First-principles data

Formula & Symmetry & Method & E(VB) − E(VB−1) [eV] \\
\hline
SnAcF7 & P21 & DFT-r2SCAN & 0.01 \\
zinc-blende GaSb & F-43m & r2SCAN+rVV10 & 0.00 \\
C20H30Cl2O2P2Pt & P-1 & r2SCAN+rVV10 & 0.13 \\
SnBr4·5H2O & C2/c & r2SCAN+rVV10 & 0.00 \\
RbAg3CdC6N6 & P312 & DFT-r2SCAN & 0.00 \\
Sr3Br5Cl & P2/m & r2SCAN+rVV10 & 0.10 \\
TaVO5 & Pnma & DFT-r2SCAN & 0.00 \\
LaRbGe2Cl8 & P-1 & r2SCAN+rVV10 & 0.01 \\
RhLiCs2H6 & P-3m1 & DFT-r2SCAN & 0.00 \\
Li2PbThSe4 & P2/m & r2SCAN+rVV10 & 0.58 \\
Rb3HSe & Pm-3m & r2SCAN+rVV10 & 0.00 \\
TiZnCs2S4 & Fddd & r2SCAN+rVV10 & 0.00 \\